Crystal  System  Functional  Remark  Result
α-cristobalite SiO$_2$(101) with 4.9 × 10¹⁴ F atoms per cm²  ligand transfer F* + CH3OH → OCH3* + HF, which hands OCH3 to a top Si atom (originally bonded to 3 O and 1 F), periodic surface cell, 1.63 nm² in area  ωB97M-V//r2SCAN+rVV10 with a CCSD(T) cluster correction  not checked against measurements  ΔE$_{ads}$ before reaction (negative if bound) -0.43 eV; energy change of reaction, separated reactants to products after desorption 0.23 eV; ΔE from separated reactants to adsorbed products, prior to desorption -0.05 eV; desorption energy (E$_{des}$) of the gas-phase product 0.28 eV
H/Si(110) at a coverage of one H on every top-layer Si atom  etch step (*Si)(*SiH)Si(OH)2 + HF(g) → (*Si)SiF(OH)2 + *SiH2 (HF breaking the Si-Si chain bond; once the site has reacted with 1 H2O), simulation box with 1.25 nm² in-plane area  rev-vdW-DF2//r2SCAN+rVV10  not checked against measurements  ΔE$_{ads}$ prior to reaction (< 0 when bound) -0.54 eV; ΔE$_{rxn}$ from isolated reactants to product -0.48 eV; reaction energy at the most favourable site found (product relative to separated reactants) -0.73 eV
Ge(100)(2×1) with two H atoms per dimer (one on each Ge)  etch step (*Ge)2(*GeH)Ge• + CF4(g) → (*Ge)2(*GeH)GeF + CF3(g) (the dangling bond taking F from CF4), simulation box with 1.28 nm² in-plane area  rev-vdW-DF2//r2SCAN+rVV10  not checked against measurements  ΔE$_{ads}$ prior to reaction (< 0 when bound) -0.16 eV; ΣE(isolated products) − ΣE(isolated reactants) 0.73 eV; reaction energy before product desorption (relative to isolated reactants) 0.60 eV; desorption energy of the gas-phase product 0.13 eV
amorphous Si3N4 with 4.3 NH2 and 4.3 NH per nm²  reaction N-H* + InMe3 → N-InMe2* + CH4 (first ligand exchange), simulation box cross-sectional area: 1.16 nm2  HSE06-D3(BJ)//r2SCAN+rVV10  not checked against measurements; one patch of a glass that a learned potential made  ΔE$_{ads}$ of the pre-reaction complex (negative when bound) -1.40 eV; energy of the separated products relative to the separated reactants for the best site identified -1.83 eV